Simulation summary

According to PBEsol, Mo2As2O (#166) has a cell volume per atom of 19.6 A^3/atom. According to LDA, Pb4SnSe4Te (#160) (ε_biax = -2.25% in the (0001) plane) has a strain-induced change in total energy of 7.112 meV atom⁻¹ and an average in-plane stress (tensile positive) of -1.811 GPa.